When Sr2LaRh (space group R3m, rhombohedral) is calculated with r2SCAN, the V_zz at the La nucleus is -0.02 ×10²¹ V/m², the V_zz at the Rh nucleus is -2.70 ×10²¹ V/m² and the η_Q(Rh) is 0.00. When BaCdSn2F8 (space group P2/m, monoclinic) is calculated with r2SCAN+rVV10, the V_zz at the Sn nucleus is -20.3 ×10²¹ V/m² and the η_Q(Sn) is 0.06. When TlCrMo2O8 (space group Pnma, orthorhombic) is calculated with r2SCAN+U, the V_zz at the Tl nucleus is -4.66 ×10²¹ V/m², the η_Q(Tl) is 0.14, the V_zz at the Cr nucleus is -0.57 ×10²¹ V/m², the η_Q(Cr) is 0.94, the Cr quadrupolar coupling magnitude is 2.08 MHz and the max. NQR freq. (Cr) is 1.18 MHz. We ran r2SCAN on dolomite-type MgSn(BO3)2 and found that its V_zz at the B nucleus is 2.81 ×10²¹ V/m², its η_Q(B) is 0.00, its B quadrupolar coupling magnitude is 2.76 MHz, its max. NQR freq. (B) is 1.38 MHz, its V_zz at the O nucleus is -8.17 ×10²¹ V/m² and its η_Q(O) is 0.76. When Ba3MgU2O9 (space group P-3m1, trigonal) is calculated with r2SCAN+U, the V_zz at the Mg nucleus is 0.016 ×10²¹ V/m², the η_Q(Mg) is 0.00, the Mg quadrupolar coupling magnitude is 0.078 MHz and the max. NQR freq. (Mg) is 0.024 MHz. When Ca4ScMg5 (space group P4/mmm) is calculated with r2SCAN, the V_zz at the Sc nucleus is 1.75 ×10²¹ V/m², the η_Q(Sc) is 0.00, the Sc quadrupolar coupling magnitude is 9.32 MHz and the max. NQR freq. (Sc) is 2.00 MHz. When Tl2YBiS4 (space group P2/m, monoclinic) is calculated with r2SCAN+rVV10, the V_zz at the Y nucleus is 1.83 ×10²¹ V/m², the η_Q(Y) is 0.27, the V_zz at the Bi nucleus is 3.68 ×10²¹ V/m², the η_Q(Bi) is 0.04, the Bi quadrupolar coupling magnitude is 37.6 MHz and the max. NQR freq. (Bi) is 6.26 MHz. We ran r2SCAN on Na2Cd(SO4)2 (space group C2/c, monoclinic) and found that its V_zz at the Na nucleus is 0.59 ×10²¹ V/m², its η_Q(Na) is 0.57, its Na quadrupolar coupling magnitude is 1.49 MHz, its max. NQR freq. (Na) is 0.783 MHz, its V_zz at the Cd nucleus is 8.33 ×10²¹ V/m² and its η_Q(Cd) is 0.37. When Ag6InBi (space group P-6m2, hexagonal) is calculated with r2SCAN, the V_zz at the In nucleus is -0.52 ×10²¹ V/m², the η_Q(In) is 0.00, the In quadrupolar coupling magnitude is 9.66 MHz, the max. NQR freq. (In) is 1.61 MHz, the V_zz at the Bi nucleus is -15.1 ×10²¹ V/m² and the η_Q(Bi) is 0.00. When Hf4NiGe (space group I422, tetragonal) is calculated with r2SCAN, the V_zz at the Hf nucleus is 11.2 ×10²¹ V/m², the η_Q(Hf) is 0.19, the Hf quadrupolar coupling magnitude is 912 MHz, the max. NQR freq. (Hf) is 195 MHz, the V_zz at the Ni nucleus is -1.66 ×10²¹ V/m² and the η_Q(Ni) is 0.00. We ran r2SCAN+rVV10 on Ca2CdAs2 (space group Cmc2_1, orthorhombic) and found that its V_zz at the Cd nucleus is 5.49 ×10²¹ V/m² and its η_Q(Cd) is 0.54. We ran r2SCAN on Tb3Au3Sb4 (space group I-43d) and found that its V_zz at the Sb nucleus is -23.4 ×10²¹ V/m², its η_Q(Sb) is 0.00, its Sb quadrupolar coupling magnitude is 307 MHz and its max. NQR freq. (Sb) is 92.0 MHz. We ran r2SCAN on YScCTe (space group P63mc) and found that its V_zz at the C nucleus is 0.26 ×10²¹ V/m², its η_Q(C) is 0.00, its V_zz at the Te nucleus is 8.51 ×10²¹ V/m² and its η_Q(Te) is 0.00. We ran r2SCAN on LaNiAuAl5 (space group Imm2, orthorhombic) and found that its V_zz at the La nucleus is 13.5 ×10²¹ V/m², its η_Q(La) is 0.06, its La quadrupolar coupling magnitude is 67.0 MHz, its max. NQR freq. (La) is 14.4 MHz, its V_zz at the Ni nucleus is 1.29 ×10²¹ V/m² and its η_Q(Ni) is 0.68. We ran r2SCAN on La2Ni2Zn (space group P4/mbm, tetragonal) and found that its V_zz at the La nucleus is -4.51 ×10²¹ V/m², its η_Q(La) is 0.70, its La quadrupolar coupling magnitude is 22.5 MHz, its max. NQR freq. (La) is 4.56 MHz, its V_zz at the Ni nucleus is 5.10 ×10²¹ V/m² and its η_Q(Ni) is 0.09. We ran r2SCAN+rVV10 on C4H9ClO2S (space group P2_1/c, monoclinic) and found that its V_zz at the S nucleus is -18.8 ×10²¹ V/m², its η_Q(S) is 0.08, its S quadrupolar coupling magnitude is 31.6 MHz, its max. NQR freq. (S) is 15.8 MHz, its V_zz at the Cl nucleus is 3.71 ×10²¹ V/m² and its η_Q(Cl) is 0.30. We ran r2SCAN on Li2CaOsO6 (space group P2_1/c, monoclinic) and found that its V_zz at the Li nucleus is -0.096 ×10²¹ V/m², its η_Q(Li) is 0.41, its Li quadrupolar coupling magnitude is 0.093 MHz, its max. NQR freq. (Li) is 0.048 MHz, its V_zz at the Ca nucleus is 3.94 ×10²¹ V/m² and its η_Q(Ca) is 0.85. We ran r2SCAN on Cu2AlBS4 (space group I-4, tetragonal) and found that its V_zz at the Al nucleus is -0.65 ×10²¹ V/m², its η_Q(Al) is 0.00, its Al quadrupolar coupling magnitude is 2.29 MHz, its max. NQR freq. (Al) is 0.687 MHz, its V_zz at the B nucleus is -0.021 ×10²¹ V/m² and its η_Q(B) is 0.00. We ran r2SCAN+rVV10 on Na4Ac3PuS8 (space group R-3m, rhombohedral) and found that its V_zz at the Ac nucleus is 13.4 ×10²¹ V/m² and its η_Q(Ac) is 0.36. We ran r2SCAN on Pd8SnGe2 (space group C2/m) and found that its V_zz at the Sn nucleus is -10.6 ×10²¹ V/m², its η_Q(Sn) is 0.43, its V_zz at the Ge nucleus is -3.29 ×10²¹ V/m², its η_Q(Ge) is 0.93, its Ge quadrupolar coupling magnitude is 15.6 MHz and its max. NQR freq. (Ge) is 2.41 MHz. When Ca8Rh3Ag2 (space group Cmmm, orthorhombic) is calculated with r2SCAN, the V_zz at the Ag nucleus is -2.41 ×10²¹ V/m² and the η_Q(Ag) is 0.00. When Cs2KU2O7 (space group Cmcm, orthorhombic) is calculated with r2SCAN+U, the V_zz at the K nucleus is -0.36 ×10²¹ V/m², the η_Q(K) is 0.00, the K quadrupolar coupling magnitude is 0.527 MHz and the max. NQR freq. (K) is 0.263 MHz. We ran r2SCAN+U on Mg(VO)4(PO4)4 (space group P1, triclinic) and found that its V_zz at the Mg nucleus is 1.00 ×10²¹ V/m², its η_Q(Mg) is 0.88, its Mg quadrupolar coupling magnitude is 4.80 MHz and its max. NQR freq. (Mg) is 1.29 MHz. When RbLa2CuSe3S (space group Cmcm) is calculated with r2SCAN+rVV10, the V_zz at the Rb nucleus is -1.46 ×10²¹ V/m², the η_Q(Rb) is 0.23, the Rb quadrupolar coupling magnitude is 4.71 MHz, the max. NQR freq. (Rb) is 2.37 MHz, the V_zz at the La nucleus is -1.72 ×10²¹ V/m² and the η_Q(La) is 0.86.